Computed values

Formula; Case; Functional; Remark; Mean electron affinity χ of the two faces, referenced to the bulk conduction band minimum [eV]
freestanding (100)-oriented nonpolar Pbcn ZrO2 thin film with a thickness of 6 cation layers; 1 oxygen per 29 Å² of each face exchanged for 2 fluorine apiece, indices for lattice parameters 5.0, 5.6 and 5.2 Å; r2SCAN+rVV10; "not checked against measurements; the Pbcn crystal isn't quite a minimum; the k-mesh can miss a band edge"; 3.95